Computed values

Crystal  Space group  System  Method  Remark  Formation energy [eV per atom]
HfSnSe4  P2/m  sheet, 1 layer  PBE  doubtful: it includes the strain energy of another functional's geometry  -0.79